DFT results

Formula  System  Functional  Remark  Result
Ir_i in amorphous LaAlO3  most stable site in each amorphous cell, cell-averaged  HSE06 on r2SCAN geometries  not checked against measurements; a learned potential made the glass  (3+/2+) charge transition level above the VBM 1.89 eV; (2+/+) charge transition level above the VBM 2.42 eV; (+/−) charge transition level above the VBM 3.25 eV
the first transition state in the aqueous oxidation of the Si-Si bond of SiH(SiH3)2-SiH3 (a cluster model of silicon) by HO2⁻  4 further explicit waters, etchant at 1 mol/L, multistep oxidation; at this point: Si-O forms  ωB97M-V/SMD//B3LYP-D4  -  Wiberg bond index of the Si–Si bond to the leaving group 0.99; intrinsic atomic orbital partial charge on the central silicon atom 0.02 e; leaving Si atom charge (IAO) 0.45 e
rearranged form of α-cristobalite SiO2(101) with NH2  recoil ejection of Si(NH2) from the surface, COM kick to Si(NH2) along the outward normal, 3 Si-O bonds to slab, group's Si at depth 2.35 Å from topmost atom, A_cell = 1.63 nm², T = 0 K  r2SCAN  not checked against measurements  unrelaxed removal energy of neutral Si(NH2) (all atoms fixed) 15.77 eV
amorphous GeS2 network  one N2 molecule, most stable site in a single supercell, center 3.3 Å from the nearest unperturbed host atom, shortest guest–host distance d(N–Ge) = 2.98 Å  rev-vdW-DF2 on r2SCAN+rVV10 geometries  not checked against measurements; a learned potential made the glass  binding energy of the dissolved species in the host (free gas as zero, negative if bound) -0.16 eV